Computed values

Pb3CdS2Se2 in R3m / evGW0@r2SCAN / computed band gap: 0.99 eV